Computed values

Mg3ZnO4 in Pm-3m, neutral Mg vacancy, 32-atom cell
functional: DFT (PBE)
mean outward shift of the defect site's first shell of neighbours: 0.120 Å
largest shift of a host atom: 0.130 Å

GeSb2Se4 in R-3m, #166, neutral germanium on the selenium site (Ge_Se) (next to 3 Ge and 3 Se), 28-atom simulation cell
functional: DFT (PBEsol)
mean outward shift of the defect site's first shell of neighbours: -0.113 Å
largest shift of a host atom: 0.315 Å

BaTe2 (barium ditelluride) in I4/mcm, #140, neutral missing barium atom (V_Ba), 24-atom simulation cell
functional: DFT (PBEsol)
mean outward shift of the defect site's first shell of neighbours: -0.056 Å
largest shift of a host atom: 0.116 Å

Ga3P2Sb in I-4m2, #119, neutral gallium on the phosphorus site (Ga_P), 30-atom simulation cell
functional: DFT (PBEsol)
mean outward shift of the defect site's first shell of neighbours: 0.046 Å
largest shift of a host atom: 0.145 Å

NbO (niobium(II) oxide) in Pm-3m, #221, neutral missing oxygen atom (V_O), 24-atom simulation cell
functional: DFT (PBEsol)
mean outward shift of the defect site's first shell of neighbours: -0.091 Å
largest shift of a host atom: 0.091 Å

TiNbC2 in R-3m, neutral Nb vacancy, 28-atom cell
functional: DFT (PBEsol)
mean outward shift of the defect site's first shell of neighbours: 0.051 Å
largest shift of a host atom: 0.063 Å

RbAu3O2 in P-3m1, neutral Rb vacancy, 36-atom cell
functional: DFT (PBE)
mean outward shift of the defect site's first shell of neighbours: 0.043 Å
largest shift of a host atom: 0.092 Å

ZnHgSeTe in Pmm2, #25, neutral missing selenium atom (V_Se), in-plane biaxial strain of +0.5%, (100)-oriented ({100} in the tetragonal setting), supercell size 32 atoms
functional: DFT (PBE)
mean outward shift of the defect site's first shell of neighbours: -0.040 Å
largest shift of a host atom: 0.843 Å